Calculations on a regular Si-N bond near the interface of nitrided SiO2 on 4H-SiC(11-20) (0.8 Å into the 4H-SiC from interface 1, total charge 0, reaction: among the atoms of Si-N + H2O, a step that breaks Si-O and O-H and forms Si-O, Si-O and N-H) with HISS (remark: one path at one site in one model; not checked against measurements) yield a reaction energy of 0.55 eV.
Calculations on a substitutional Sn impurity at the Si site in beta-Si<sub>3</sub>N<sub>4</sub> (total spin moment of 0 μB in the 0 charge state and 1 μB in the -1 charge state) with HISS (remark: one charge is never the lowest (negative U)) yield a total mass-weighted distortion ΔQ (0/-1) of 4.45 amu^½ Å and a peak atomic displacement for the 0/-1 charge-state pair of 0.34 Å.
With PBEsol on r²SCAN geometries, we obtain for an extra Cu atom in amorphous GeO2 (charge 0, mean over cells) (remark: not checked against measurements; a learned potential made the glass) an E<sub>m</sub> (10 Å, from lowest-energy site) of 1.26 eV.
With optB88-vdW//rev-vdW-DF2, we obtain for the TaF<sub>5</sub>* + H* -> TaF<sub>4</sub>* + HF* step on the Al-terminated Al<sub>3</sub>Ta(110) slab (remark: the same calculation in rev-vdW-DF2 missed its lab check; the saddle has no imaginary mode on a rigid slab) an activation energy E<sub>a</sub> (reference: reactants adsorbed separately) of 1.71 eV.
Calculations on w-Al<sub>0.83</sub>Sc<sub>0.17</sub>N:Gd with Gd at 16.7% of cation sites (fully relaxed, single Al<sub>32</sub>Sc<sub>8</sub>Gd<sub>8</sub>N<sub>48</sub> SQS) with DFT-HSE06 (remark: the same calculation in r2SCAN+rVV10 missed its lab check) yield a basal-plane high-frequency permittivity ε<sub>∞</sub>,11, 3 ∥ c of 4.95 and an ion-clamped dielectric constant parallel to c of 5.08.
Calculations on methoxo(methyl)bis(methylcyclopentadienyl)hafnium adsorbed on a full inhibitor layer of bis(dimethylamino)dimethylsilane (bound by SiMe2(NMe2)2 + H* → SiC4H12N* + C2H7N; 1.7 per nm²), less one molecule per cell, on amorphous HfO<sub>2</sub> surface bearing 6.7 OH groups per nm² (1.19 nm² supercell) with optB88-vdW//r²SCAN+rVV10 (remark: not checked against measurements; one patch of a glass that a learned potential made) yield an adsorption energy of the intact molecule, negative when bound of -1.71 eV.
With r²SCAN+rVV10, we obtain for a C atom (in C6H6N; bonded to H and 2 C, and to Cu of the surface) of the adsorbed product of the step aniline → NHPh* + H* (aniline dissociates at a bond to H) on adsorbate-free Cu(111) (areal coverage of 1.14 per square nanometer) (remark: the product may have lower forms) a bond length d(C-H) of 1.09 Å, a shortest C–C bond length of 1.40 Å, a longest C–C bond of 1.41 Å, a carbon–copper bond distance to the surface of 2.39 Å and a vertical offset Δz from the highest non-H atom of the pre-adsorption surface of 2.3 Å.
Calculations on an ordered monolayer of the phosphonic acid C8H19O3P (R-PO(OH)2 → RPO3* + H2, R = octyl) on bare TiN(100) (4.48 molecules per nm², 2 per cell) with r²SCAN+rVV10 on rev-vdW-DF2 geometries (remark: not checked against measurements) yield a ΔE<sub>rxn</sub> per molecule (vs uncoated surface + gas, negative if favourable) of -3.55 eV and a Φ<sub>bare</sub> of 2.79 eV.
Calculations on Rh single atom + V_S(top) + V_S(bottom), same column, in free-standing 1H-TaS<sub>2</sub> monolayer (as-landed position, N<sub>sheet</sub> = 46 with PBC) with rev-vdW-DF2 yield a work function on the side with the atom of 5.82 eV.
With scalar-relativistic r²SCAN, we obtain for an isolated pair of neutral Mg and Cu atoms (lowest electronic state found, positive if the Cu end is positive) an electric dipole moment μ(r = 1 Å) of -0.70 D, an electric dipole moment μ(r = 1.1 Å) of -0.39 D, an electric dipole moment μ(r = 1.2 Å) of -0.39 D, an electric dipole moment μ(r = 1.3 Å) of -0.36 D, an electric dipole moment μ(r = 1.4 Å) of -0.35 D and an electric dipole moment μ(r = 1.5 Å) of -0.35 D.
With transition-state theory on optB88-vdW//r²SCAN+rVV10, we obtain for the reaction MoF6 → MoF5* + F* at a full inhibitor layer of ethanol (bound by EtOH + OH* → C2H5O* + H2O; 3.4 per nm²) on amorphous SiO2 with 4.1 OH per nm² (1.45 nm² cell, gas at 10 Pa) (remark: not checked against measurements; one patch of a glass that a learned potential made; the slab has a lower form; with estimated vibrations) a log10(k/s⁻¹) from the adsorbed state at 400 °C of 4.8.
Calculations on HfCl4 adsorbed on amorphous MoO3 with 4.1 OH per nm² (a model of molybdenum's native oxide) (1.46 nm² cell) with HSE06-D3(BJ)//r²SCAN+rVV10 (remark: not checked against measurements; one patch of a glass that a learned potential made) yield an adsorption energy of the intact molecule, negative when bound of -1.10 eV.
With r²SCAN+rVV10//rev-vdW-DF2, we obtain for the reaction MoH2Cp2* + H* → MoHCp2* + H2* on Mo(110) (remark: the same calculation in rev-vdW-DF2 missed its lab check; only an estimate, as no saddle converged) an activation energy E<sub>a</sub> (reference: reactants adsorbed separately) of 1.78 eV.
With DFT-r2SCAN, we obtain for an O atom (bonded to 3 In and 1 Ga; 3.90 Å from the defect) at interstitial H (charge +1; as a hydroxyl; nearest metals Zn at 2.4 Å, Zn at 2.5 Å, In at 2.5 Å, Zn at 2.5 Å and Ga at 2.6 Å) in amorphous oxide with a metal composition of In:Ga:Zn = 5:1:6 (remark: such values missed their lab check; a learned potential made the glass) a ¹⁷O C_Q of 2.49 MHz and a quadrupole asymmetry parameter η of 0.27.
With r²SCAN+rVV10, we obtain for the band of the bend of SiH bonded to two Cl and Si (2 modes per cell) at the reacting site after the step SiH2Cl2(g) → SiHCl2* + H* (at two neighbouring top atoms (bare Si and bare Si)) on Si(111) covered with hydrogen except at the reacting site (cell area 1.2 nm²) (remark: the product may have lower forms) an intensity-weighted band center in the harmonic approximation of 768 cm-1 and a harmonic frequency with H replaced by D of 584 cm-1.
With DFT-HSE06, we obtain for polar o-ZrO<sub>2</sub> co-doped on the cation sublattice with Ga (6.25%) and Nb (6.25%) (fully relaxed, single Zr<sub>28</sub>Ga<sub>2</sub>Nb<sub>2</sub>O<sub>64</sub> SQS) a mean static dielectric constant at fixed strain of 27.1, a static relative permittivity ε<sub>r</sub> along the long axis a at constant strain of 20.9, a static relative permittivity ε<sub>r</sub> along the b axis at constant strain of 29.8 and a static dielectric constant along the polar c axis at fixed strain of 30.5.
With DFT-r2SCAN, we obtain for a substitutional P impurity at the Ta site in anosovite-type Ta<sub>3</sub>N<sub>5</sub> (8f position, CN = 6 (N), average neighbour distance 2.09 Å) (remark: this charge state isn't settled) a P site-projected magnetic moment inside the PAW augmentation sphere, defect charge +3 of -0.01 Bohr magnetons.
Calculations on O interstitial in amorphous In-Ga-Zn-O (In:Ga:Zn = 10:1:1) (at a site where it rests at charge 0 as a peroxide ion, with O bonded to In at 2.24 Å, Ga at 2.26 Å, In at 2.27 Å, and O bonded to In at 2.14 Å, In at 2.29 Å) with DFT-r2SCAN (remark: a learned potential made the glass; not checked against measurements, and a related check on crystals missed; one site in one model) yield a (2-/0) CTL above the VBM of 0.74 eV.
With DD-RSH-CAM, we obtain for a substitutional Hf impurity at the W site in monoclinic WO<sub>3</sub> (P2<sub>1</sub>/c, No. 14) (remark: spin-orbit coupling matters here, and is left out; less sure for a partly filled d or f shell) a (+/2+) CTL above the VBM of 1.32 eV and a (+/2+) CTL below the CBM of 2.57 eV.
Calculations on a Zn atom (bonded to 4 O; 2.92 Å from the defect) at an O vacancy (charge +2; the missing O was bonded to 4 In; nearest metals In at 2.2 Å, In at 2.5 Å, In at 2.6 Å, In at 2.6 Å and Zn at 2.9 Å) in amorphous oxide of In and Zn in the atomic ratio 1:3 with LAK on r²SCAN geometries (remark: such values missed their lab check; a learned potential made the glass; the sign means little, as η is near 1) yield a ⁶⁷Zn C_Q of -15.0 MHz.
Calculations on polar orthorhombic (Pca21) HfO<sub>2</sub> with Ba on 3.12% of the cation sites and compensating vacancies on 1.56% of the O sites ((001) film, -3% biaxial strain, one Hf<sub>31</sub>BaO<sub>63</sub> SQS) with r²SCAN+rVV10 yield a CN_eff(Ba) of 6.8, an average bond length of Ba of 2.567 Å, a CN_eff(Hf) of 6.7, an average bond length of Hf of 2.105 Å, a CN_eff(O) of 3.3 and an average bond length of O of 2.104 Å.
With DFT-r2SCAN, we obtain for AuCu3-type YSn<sub>3</sub> (remark: not checked against measurements) a G/A (ballistic) across (001) of 0.841 ×10¹⁵ S/m², a G/A (ballistic) across (110) of 0.811 ×10¹⁵ S/m², a G/A (ballistic) across (111) of 0.805 ×10¹⁵ S/m² and an average Sharvin conductance per unit area over all plane orientations of 0.824 ×10¹⁵ S/m².
With DFT-HSE06, we obtain for an N vacancy near the interface of Si<sub>3</sub>N<sub>4</sub> deposited on the polar faces of Al<sub>0.25</sub>Ga<sub>0.75</sub>N (3.3 Å into Al<sub>0.25</sub>Ga<sub>0.75</sub>N from interface 2, N-face Al<sub>0.25</sub>Ga<sub>0.75</sub>N (000-1) / Si<sub>3</sub>N<sub>4</sub>, mixed 1 Al, 3 Ga coordination) (remark: one site in one model; this method missed its lab check) a U_eff (q = +1) of 2.42 eV and a U_eff (q = 0) of -0.70 eV.
With DFT-r2SCAN, we obtain for an O atom (bonded to 2 Ga and 1 Zn; 3.62 Å from the defect) (the higher in shift of 2 such) at interstitial H (charge -1; as a hydroxyl; nearest metals Ga at 2.4 Å, Zn at 2.6 Å, In at 2.9 Å, Zn at 3.0 Å and Zn at 3.0 Å) in amorphous oxide with a metal composition of In:Ga:Zn = 1:3:2 (remark: not checked against measurements; a learned potential made the glass; metals trap two of the electrons, and in HSE06 such forms are almost never as stable as charge +1; includes a lasting rearrangement of the glass; without the cell's charged background, about 0.2 eV higher per unit of positive charge; with the core hole its sign may differ) an initial-state chemical shift of the O 1s binding energy from its mean in the defect-free film of 0.10 eV and an O 1s binding energy shift in the initial-state approximation, relative to the same atom without the defect of -0.32 eV.
With B2GP-PLYP-D3(BJ)//ωB97X-D3(BJ), we obtain for the gas-phase dissociation ZnMeEt → ZnMe + C2H5 (remark: not checked against measurements) a BDE at 0 K of 2.82 eV.
With DD-PBE0 on HSE06 geometries, we obtain for a substitutional C impurity at the N site adjacent to an O vacancy in sinoite (Si<sub>2</sub>N<sub>2</sub>O) (charge 0, spin 1/2, about C1 symmetry, nucleus: Si with 1 O at 1.63 Å and 3 N at 1.71 to 1.73 Å, 4.43 Å from the atom with the most spin) a net unpaired spin inside the atomic Voronoi polyhedron of 0.002 electrons.
With PBEsol + Landauer transport, we obtain for the asymmetric 83° grain boundary (1 0 -1)/(-3 3 -2) in C11b WSi2 (remark: the same calculation in r2SCAN missed its lab check on pure metals' clean boundaries; sensitive to the cell, as the crystal has few channels) a resistance-area product of 29.0 fΩ m², a mean electron reflectivity seen from the (1 0 -1) grain of 82.1 %, a mean electron reflectivity seen from the (-3 3 -2) grain of 80.6 % and a Landauer G/A of 0.02801 ×10¹⁵ S/m².
Calculations on the gas-phase oxidative addition MoCp(CO)(NO) + H2 → MoH2Cp(CO)(NO) with ωB97X-D3(BJ) yield a reacting H–H bond distance in reactant 2 of 0.76 Å and a H-H Mayer bond order (reacting bond, second reactant) of 1.00.
With DFT-r2SCAN, we obtain for polar orthorhombic (Pca21) HfO2 with Ba on 9.38% of the cation sites and compensating vacancies on 4.69% of the O sites (stress-free, one quasi-random Hf29Ba3O61 cell, uniform polarization reversal with the polar and spacer layers swapping roles) (remark: not checked against measurements; a more distorted form of the stress-free polar phase is lower; includes an atom's hop to another site) an energy of the polarization-reversed state with respect to the starting state, for a fixed dopant arrangement of 7.5 meV per formula unit and a P<sub>s</sub> along c (ΔP/2) of 40.8 μC/cm².
With PBE0-D3(BJ)//ωB97X-D3(BJ), we obtain for the gas-phase ion-pair formation e⁻ + Al(iBu)3 → Al(iBu)2⁻ + iBu⁺ (rearranged) + e⁻ (remark: not checked against measurements) a reaction threshold energy from thermochemistry at 0 K of 8.70 eV.
With ωB97M-V//ωB97X-D3(BJ), we obtain for the gas-phase dissociation InHMeCl⁻ → InMeCl⁻ + H (remark: not checked against measurements) a dissociation energy D_0 of 1.74 eV.
With transition-state theory on RPBE//r²SCAN+rVV10, we obtain for the etch step *ReF4 + *F → ReF5(g) (the Re is an adatom, and takes F from the terrace) on Re(0001) with 1.0×10¹⁴ cm⁻² F adsorbed on the terrace (1.05 nm² surface cell) (remark: not checked against measurements; a higher saddle may lie on the way; the products lie above the transition state) a log10 of the rate coefficient for barrier crossing in s⁻¹ at 25 °C of -0.6, a log10 of the rate coefficient for barrier crossing in s⁻¹ at 250 °C of 5.0 and a log10 of the rate coefficient for barrier crossing in s⁻¹ at 600 °C of 8.0.